DFT results

crystal & case & theory & remark & result \\
\hline
pristine copper (100) surface & one impact of a neutral 50 eV Ar atom, normal incidence, impact parameters 0.95 and 1.75 Å to two top-layer Cu atoms, slab at 0 K, depth measured from the topmost host atom, positive inward & r²SCAN molecular dynamics & one trajectory, not a mean & nearest-neighbor distance dNN of the projectile at 0.8 fs 3.98 angstrom; nearest-neighbor distance dNN of the projectile at 5 fs 3.36 angstrom; nearest-neighbor distance dNN of the projectile at 9.2 fs 2.74 angstrom; nearest-neighbor distance dNN of the projectile at 13.4 fs 2.14 angstrom; nearest-neighbor distance dNN of the projectile at 17.7 fs 1.60 angstrom; nearest-neighbor distance dNN of the projectile at 21.7 fs 1.36 angstrom \\
graphite(0001) surface & one impact of a neutral 80 eV Ar atom, launched straight down at a 0 K slab, toward a spot 0.1 Å from the middle of the widest space between top atoms, on a line 1.32 Å from one top C and 1.36 Å from a second, depths counted down from the highest host atom, negative values lying above it & r²SCAN molecular dynamics & one trajectory, not a mean & nearest-neighbor distance dNN of the projectile at 0.7 fs 3.43 angstrom; nearest-neighbor distance dNN of the projectile at 4 fs 2.84 angstrom; nearest-neighbor distance dNN of the projectile at 7.3 fs 2.29 angstrom; nearest-neighbor distance dNN of the projectile at 10.8 fs 1.84 angstrom; nearest-neighbor distance dNN of the projectile at 13.1 fs 1.66 angstrom; nearest-neighbor distance dNN of the projectile at 14.9 fs 1.60 angstrom \\
free monolayer of h-BN & one impact of a neutral 5 eV Cl atom, incident along the normal, aimed at a point 0.1 Å from the highest B atom, on a line that passes 0.10 Å from B at the top and 1.38 Å from N at the top, slab at 0 K, depths below the host's highest atom, negative above it & r²SCAN molecular dynamics & one trajectory, not a mean & nearest-neighbor distance dNN of the projectile at 118.5 fs 3.35 angstrom \\
α-quartz SiO2(0001) with 9.7 geminal silanols per nm², after 6.3 exchanges per nm² of OH for F & one impact of a neutral 50 eV Ar atom, incident along the normal, on a line that passes 0.42 Å from F at the top and 1.70 Å from H 0.1 Å below the top, slab at 0 K, depths below the host's highest atom, negative above it & r²SCAN molecular dynamics & one trajectory, not a mean & nearest-neighbor distance dNN of the projectile at 29.4 fs 2.03 angstrom; nearest-neighbor distance dNN of the projectile at 39.9 fs 2.18 angstrom; nearest-neighbor distance dNN of the projectile at 95.5 fs 2.48 angstrom; nearest-neighbor distance dNN of the projectile at 131.1 fs 1.79 angstrom; nearest-neighbor distance dNN of the projectile at 157.7 fs 2.50 angstrom; nearest-neighbor distance dNN of the projectile at 210.6 fs 3.52 angstrom \\
clean TiN(100) & one impact of a neutral 25 eV Cl atom, normal incidence, aim offset 0.1 Å from the highest Ti atom, miss distances 0.10 Å from Ti at 0.2 Å depth and 0.10 Å from N at 2.2 Å depth, slab 0 K, depth below the host's highest atom, negative above & r²SCAN molecular dynamics & one trajectory, not a mean & nearest-neighbor distance dNN of the projectile at 0.7 fs 3.54 angstrom; nearest-neighbor distance dNN of the projectile at 5.8 fs 2.90 angstrom; nearest-neighbor distance dNN of the projectile at 10.9 fs 2.25 angstrom; nearest-neighbor distance dNN of the projectile at 16.2 fs 1.61 angstrom; nearest-neighbor distance dNN of the projectile at 20.3 fs 1.40 angstrom; nearest-neighbor distance dNN of the projectile at 31.9 fs 2.54 angstrom \\
Cl-covered Si0.5Ge0.5(100)(2×1) (two Cl per dimer, one on each atom) & one impact of a neutral 50 eV Ar atom, at normal incidence onto a 0 K slab, aimed 0.1 Å from the highest Si, flight line 0.64 Å from Cl (1.9 Å above the top) and 0.10 Å from Si (at the top), depth below the top host atom, heights above it negative & r²SCAN molecular dynamics & one trajectory, not a mean & nearest-neighbor distance dNN of the projectile at 0.8 fs 3.68 angstrom; nearest-neighbor distance dNN of the projectile at 5 fs 3.04 angstrom; nearest-neighbor distance dNN of the projectile at 9.2 fs 2.42 angstrom; nearest-neighbor distance dNN of the projectile at 13.5 fs 1.83 angstrom; nearest-neighbor distance dNN of the projectile at 18.5 fs 1.44 angstrom; nearest-neighbor distance dNN of the projectile at 26 fs 2.00 angstrom \\
Si3N4 (amorphous, with F and NH, rearranged) & one impact of a neutral 25 eV Cl atom, impinging normally, impact parameters 1.77 Å (H, 0.7 Å above the top) and 1.30 Å (N, at the top), slab 0 K, depth below the host's uppermost atom, negative if above & r²SCAN molecular dynamics & one trajectory, not a mean; a learned potential made the glass & nearest-neighbor distance dNN of the projectile at 46.8 fs 2.30 angstrom; nearest-neighbor distance dNN of the projectile at 96.7 fs 2.09 angstrom; nearest-neighbor distance dNN of the projectile at 170 fs 2.24 angstrom; nearest-neighbor distance dNN of the projectile at 250.4 fs 2.74 angstrom; nearest-neighbor distance dNN of the projectile at 331.2 fs 2.69 angstrom \\
hydroxylated monoclinic HfO2(001), with 7.6 bridging OH per nm², after adding 7.6 HF per nm² & one impact of a neutral 25 eV Ar atom, incident along the normal, aimed at a point 0.1 Å from the highest Hf atom, on a line that passes 0.70 Å from F at the top and 1.99 Å from H at the top, slab at 0 K, depths below the host's highest atom, negative above it & r²SCAN molecular dynamics & one trajectory, not a mean & nearest-neighbor distance dNN of the projectile at 78.7 fs 2.21 angstrom; nearest-neighbor distance dNN of the projectile at 96.8 fs 2.48 angstrom; nearest-neighbor distance dNN of the projectile at 113.6 fs 2.47 angstrom; nearest-neighbor distance dNN of the projectile at 145.9 fs 3.07 angstrom; nearest-neighbor distance dNN of the projectile at 162.1 fs 3.07 angstrom \\
pristine tungsten (110) surface & one impact of a neutral 50 eV Ar atom, normal incidence, impact parameters 1.57 and 1.69 Å to two top-layer W atoms, slab at 0 K, depth measured from the topmost host atom, positive inward & r²SCAN molecular dynamics & one trajectory, not a mean & nearest-neighbor distance dNN of the projectile at 108.4 fs 4.63 angstrom \\
pristine α-Al2O3(0001) & one impact of a neutral 25 eV Ar atom, incident along the normal, aimed at a point 0.1 Å from the highest Al atom, on a line that passes 0.10 Å from Al at the top and 1.61 Å from O 0.1 Å below the top, slab at 0 K, depths below the host's highest atom, negative above it & r²SCAN molecular dynamics & one trajectory, not a mean & nearest-neighbor distance dNN of the projectile at 1.2 fs 3.87 angstrom; nearest-neighbor distance dNN of the projectile at 7.1 fs 3.22 angstrom; nearest-neighbor distance dNN of the projectile at 13 fs 2.57 angstrom; nearest-neighbor distance dNN of the projectile at 18.9 fs 1.92 angstrom; nearest-neighbor distance dNN of the projectile at 26.3 fs 1.47 angstrom; nearest-neighbor distance dNN of the projectile at 65.4 fs 2.70 angstrom \\